[DD-RSH-CAM] Ba2MnB2O6 in C2/m, spins alternating (010) planes: calculated bandgap = 6.98 eV
[HSE06] monoclinic S2Se2SnZr in C2/m, monoclinic (remark: doubtful): calculated bandgap = 0.22 eV
[PBEsol0] hexagonal CuLa3Se7Sn in P63, hexagonal, +2% biaxial strain in the (0001) plane: calculated bandgap = 2.95 eV
[LAK] orthorhombic Ge2SeSnTe2 in Immm, orthorhombic (remark: doubtful: the gap is so narrow that the bands may be crossed or inverted): calculated bandgap = 0.07 eV
[DD-r2SCANH] trigonal Cl6InKZn in P312, trigonal: calculated bandgap = 7.01 eV
[HSE06] rhombohedral Ba2PdS in R-3m, rhombohedral, on the lattice of Ba2PdSe: calculated bandgap = 1.19 eV
[HSE06] 27H-silicon carbide in P3m1, trigonal, +1% uniaxial strain along [11-20], other dimensions held: calculated bandgap = 2.77 eV; vs expt.: unstrained SiC (4H, P63mc): band gap 3.2 eV (300 K)
[rVV10] tetragonal CsH4PtRb in I-4m2, tetragonal: calculated bandgap = 2.18 eV